PBE0-D3(BJ)//ωB97X-D3(BJ) run on gaseous BF2(OH), name: difluoro(hydroxy)borane (remark: not checked against measurements) finished: IE_v = 13.72 eV, IE_ad = 12.78 eV
B2GP-PLYP-D3(BJ)//ωB97X-D3(BJ) run on gaseous TaCl4(OH), name: tetrachloro(hydroxo)tantalum (remark: not checked against measurements) finished: IE_v = 11.21 eV, IE_ad = 9.98 eV, electron affinity at the fixed neutral geometry = 1.91 eV, adiabatic electron affinity = 2.21 eV, VDE (anion) = 2.51 eV
ωB97M-V//ωB97X-D3(BJ) run on gaseous SnCl3(dmae), name: trichloro(2-dimethylaminoethoxo)tin (remark: not checked against measurements) finished: IE_v = 10.21 eV, adiabatic ionisation potential (AIP) for forming the rearranged cation = 8.26 eV, electron affinity at the fixed neutral geometry = 0.33 eV, adiabatic electron affinity = 1.78 eV, VDE (anion) = 3.08 eV
CCSD(T)//ωB97X-D3(BJ) run on gaseous SiCl2(NCO), name: dichloro(isocyanato)silicon (remark: not checked against measurements) finished: IE_v = 8.94 eV, IE_ad = 7.62 eV, electron affinity at the fixed neutral geometry = 1.90 eV, adiabatic electron affinity = 2.93 eV, VDE (anion) = 3.83 eV
ωB97M-V//ωB97X-D3(BJ) run on gaseous GeCl3(NH2), name: aminotrichlorogermane (remark: not checked against measurements) finished: IE_v = 10.84 eV, IE_ad = 9.93 eV, adiabatic electron affinity = 1.47 eV, VDE (anion) = 3.38 eV
ωB97M-V//ωB97X-D3(BJ) run on gaseous TaCl(OH), name: chloro(hydroxo)tantalum (remark: not checked against measurements; a ground state's spin is unsure) finished: IE_v = 7.54 eV, IE_ad = 7.20 eV, electron affinity at the fixed neutral geometry = 1.20 eV, adiabatic electron affinity = 1.23 eV, VDE (anion) = 1.26 eV
PBE0-D3(BJ)//ωB97X-D3(BJ) run on gaseous ZrF4, name: zirconium tetrafluoride finished: IE_v = 14.48 eV
PBE0-D3(BJ)//ωB97X-D3(BJ) run on gaseous Mo(allyl), name: (allyl)molybdenum (remark: not checked against measurements) finished: IE_v = 6.53 eV, IE_ad = 6.02 eV, electron affinity at the fixed neutral geometry = 0.59 eV
ωB97M-V//ωB97X-D3(BJ) run on gaseous RhCp(CO)2, name: dicarbonyl(cyclopentadienyl)rhodium (remark: not checked against measurements) finished: IE_v = 7.62 eV, IE_ad = 7.28 eV, adiabatic electron affinity = 0.45 eV, VDE (anion) = 1.31 eV
CCSD(T)//ωB97X-D3(BJ) run on gaseous SOF, name: fluorooxosulfur (remark: not checked against measurements) finished: IE_v = 9.92 eV, IE_ad = 9.72 eV, electron affinity at the fixed neutral geometry = 0.99 eV, VDE (anion) = 1.62 eV
r2SCAN-D4//ωB97X-D3(BJ) run on gaseous ZnS, name: zinc monosulfide (remark: not checked against measurements) finished: IE_v = 8.69 eV, IE_ad = 8.66 eV, electron affinity at the fixed neutral geometry = 2.47 eV, VDE (anion) = 2.56 eV
ωB97M-V//ωB97X-D3(BJ) run on gaseous HfEt, name: ethylhafnium (remark: not checked against measurements; spin-contaminated) finished: IE_v = 6.29 eV, adiabatic ionisation potential (AIP) for forming the rearranged cation = 6.26 eV
PBE0-D3(BJ)//ωB97X-D3(BJ) run on gaseous AgCl, name: silver monochloride finished: IE_v = 9.94 eV
PBE0-D3(BJ)//ωB97X-D3(BJ) run on gaseous NbF4Cl, name: chlorotetrafluoroniobium (remark: not checked against measurements) finished: IE_v = 12.89 eV, IE_ad = 11.22 eV, electron affinity at the fixed neutral geometry = 1.62 eV, adiabatic electron affinity = 2.30 eV, VDE (anion) = 2.92 eV
CCSD(T)//ωB97X-D3(BJ) run on gaseous Sc(OH), name: hydroxoscandium (remark: not checked against measurements; not a one-electron transition, so may not be a spectrum's first strong band) finished: IE_v = 6.54 eV
r2SCAN-D4//ωB97X-D3(BJ) run on gaseous SiF(NMe2)2, name: bis(dimethylamido)fluorosilicon (remark: not checked against measurements) finished: IE_v = 7.25 eV, IE_ad = 5.96 eV, electron affinity at the fixed neutral geometry = 0.31 eV, adiabatic electron affinity = 1.14 eV, VDE (anion) = 1.73 eV
PBE0-D3(BJ)//ωB97X-D3(BJ) run on gaseous GaO(OH), name: hydroxooxogallium (remark: not checked against measurements) finished: IE_v = 10.03 eV, IE_ad = 9.80 eV, electron affinity at the fixed neutral geometry = 0.64 eV, adiabatic electron affinity = 1.29 eV, VDE (anion) = 2.45 eV
r2SCAN-D4//ωB97X-D3(BJ) run on gaseous Pt(OH)2, name: dihydroxoplatinum (remark: not checked against measurements; a ground state's spin is unsure) finished: IE_v = 9.49 eV, IE_ad = 9.42 eV, electron affinity at the fixed neutral geometry = 2.05 eV, adiabatic electron affinity = 2.32 eV
ωB97M-V//ωB97X-D3(BJ) run on gaseous Zn(acac), name: (acetylacetonato)zinc (remark: not checked against measurements) finished: IE_v = 7.38 eV, IE_ad = 6.77 eV, electron affinity at the fixed neutral geometry = 0.78 eV, adiabatic electron affinity = 1.38 eV, VDE (anion) = 2.40 eV
CCSD(T)//ωB97X-D3(BJ) run on gaseous SnCl2(OH2), name: aquadichlorotin (remark: not checked against measurements) finished: IE_v = 9.83 eV, IE_ad = 9.18 eV, electron affinity at the fixed neutral geometry = 0.29 eV, EA (adiabatic, anion made up of loosely associated fragments) = 1.40 eV, VDE of the anion (dissociated into weakly bound fragments) = 2.12 eV
CCSD(T)//ωB97X-D3(BJ) run on gaseous SeH(tBu), name: (tert-butyl)hydridoselenium finished: IE_v = 8.66 eV
r2SCAN-D4//ωB97X-D3(BJ) run on gaseous IrF3Cl, name: chlorotrifluoroiridium (remark: not checked against measurements) finished: IE_v = 11.47 eV, electron affinity at the fixed neutral geometry = 3.67 eV, adiabatic electron affinity = 3.91 eV, VDE (anion) = 4.11 eV
B2GP-PLYP-D3(BJ)//ωB97X-D3(BJ) run on gaseous In(NMe2)3, name: tris(dimethylamido)indium (remark: not checked against measurements) finished: IE_v = 7.48 eV, IE_ad = 6.99 eV, adiabatic electron affinity = 0.82 eV, VDE (anion) = 1.43 eV
PBE0-D3(BJ)//ωB97X-D3(BJ) run on gaseous TeCl(NCO), name: chloro(isocyanato)tellurium (remark: not checked against measurements) finished: IE_v = 8.67 eV, IE_ad = 8.56 eV, electron affinity at the fixed neutral geometry = 0.97 eV, adiabatic electron affinity = 2.68 eV, VDE (anion) = 3.75 eV
CCSD(T)//ωB97X-D3(BJ) run on gaseous PtH2, name: platinum dihydride (remark: not checked against measurements) finished: IE_v = 9.22 eV, IE_ad = 9.22 eV, electron affinity at the fixed neutral geometry = 0.47 eV, adiabatic electron affinity = 0.84 eV, VDE (anion) = 1.86 eV
r2SCAN-D4//ωB97X-D3(BJ) run on gaseous AuMe2, name: dimethylgold (remark: not checked against measurements) finished: IE_v = 8.30 eV, IE_ad = 7.44 eV, electron affinity at the fixed neutral geometry = 1.45 eV, adiabatic electron affinity = 2.44 eV, VDE (anion) = 3.08 eV
PBE0-D3(BJ)//ωB97X-D3(BJ) run on gaseous MoSCl, name: chlorosulfidomolybdenum (remark: not checked against measurements) finished: IE_v = 8.60 eV, IE_ad = 8.28 eV, electron affinity at the fixed neutral geometry = 1.78 eV, adiabatic electron affinity = 2.01 eV, VDE (anion) = 2.17 eV
CCSD(T)//ωB97X-D3(BJ) run on gaseous BH2(OMe), name: methoxyborane (remark: not checked against measurements) finished: IE_v = 11.55 eV, IE_ad = 10.51 eV
B2GP-PLYP-D3(BJ)//ωB97X-D3(BJ) run on gaseous TeO2Cl2, name: dichlorodioxotellurium (remark: not checked against measurements) finished: IE_v = 11.87 eV, IE_ad = 11.18 eV, electron affinity at the fixed neutral geometry = 2.21 eV, VDE (anion) = 5.64 eV
ωB97M-V//ωB97X-D3(BJ) run on gaseous In(PH3), name: (phosphine)indium (remark: not checked against measurements) finished: IE_v = 5.27 eV, IE_ad = 5.16 eV, electron affinity at the fixed neutral geometry = 0.20 eV, adiabatic electron affinity = 0.29 eV, VDE (anion) = 0.29 eV
ωB97M-V//ωB97X-D3(BJ) run on gaseous (CH2SiCl2)2, name: 1,1,3,3-tetrachloro-1,3-disilacyclobutane finished: IE_v = 10.34 eV, IE_ad = 9.73 eV, adiabatic electron affinity = 0.56 eV
ωB97M-V//ωB97X-D3(BJ) run on gaseous Zr(CH2Ph)Cl3, name: (benzyl)trichlorozirconium (remark: not checked against measurements) finished: IE_v = 8.57 eV, adiabatic ionisation potential (AIP) for forming the rearranged cation = 7.56 eV, electron affinity at the fixed neutral geometry = 0.77 eV, adiabatic electron affinity (AEA) for forming the rearranged anion = 1.35 eV, vertical detachment energy of the rearranged anion = 1.77 eV